crystal; symmetry; case; theory; remark; result
monoclinic CdZn2HgSeTe3; Cm; biaxially strained by +2% in the (001) plane; r²SCAN; -; "energy relative to the unstrained structure 3.757 meV per atom; avg. in-plane stress (+ = tension) 0.977 GPa"
Ta2GaC MAX phase; P63/mmc; +1.2% biaxial strain in the (0001) plane; HISS+SOC; -; theoretical band gap 0.00 eV
tetragonal LaY4Ag; P4/mmm; -; SG4; -; density of states within about 0.2 eV of the Fermi energy 1.567 states/eV per atom
monoclinic Ta10ZrV; C2/m; -; LDA; -; density of states within about 0.4 eV of the Fermi energy 1.457 states/eV per atom
triclinic NaS; P-1; -; vdW-DF-cx; -; theoretical band gap 1.64 eV
L12 Pt3Pd; -; with the lattice vectors of Pt3Ag; r²SCAN; -; "density of states within about 0.2 eV of the Fermi energy 1.809 states/eV per atom; free-carrier plasma energy averaged over all directions 7.397 eV; orientationally averaged ρλ figure of merit 4.532 10⁻¹⁶ Ω m²"
orthorhombic Hg3Zn2Se2Te3; Imm2; -; SevenNet-0 (machine-learned potential); -; lowest Γ-point phonon frequency excluding acoustic modes (imaginary reported as negative) 11.98 cm-1
rhombohedral HgGa4P4S; R3m; -; PET-OMAD-S (machine-learned potential); -; heat of formation -0.37 eV per atom
orthorhombic Ca6PtAg; Amm2; uniaxially strained by +2.25% along [010]; HSE12+SOC; -; volume per atom 33.5 Å3/atom
trigonal Zr3C2N; P-3m1; -; PBEsol; -; heat of formation -1.31 eV per atom
orthorhombic Ba2HfTiRh2Sb4; C222; -; r²SCAN; -; lowest Γ-point phonon frequency excluding acoustic modes (imaginary reported as negative) 29.23 cm-1
InAlB2N4; Pm; -; GW (G0W0@r2SCAN); -; theoretical direct band gap 3.556 eV
triclinic SrAs2SeS3; P1; -; GW (G0W0@HSE06); -; theoretical band gap 2.65 eV
orthorhombic O; Cmcm; -; LDA; -; volume per atom 10.4 Å3/atom
tetragonal YOs2P2; I4/mmm; -; RPA@PBEsol; doubtful: it includes the strain energy of another functional's geometry; heat of formation -0.74 eV per atom
hexagonal W2AlC; P63/mmc; (10-10) in-plane biaxial strain of -2.25%, no out-of-plane cell relaxation; HSE06; -; "density of states within about 0.2 eV of the Fermi energy 0.370 states/eV per atom; energy relative to the unstrained structure 24.97 meV per atom; avg. in-plane stress (+ = tension) -14.51 GPa"